DFT results

* spinel magnesium indium oxide: PBE mean electronic relative permittivity 4.007, long-wavelength refractive index (mean over directions) 2.002, birefringence (extraordinary less ordinary index) 0.000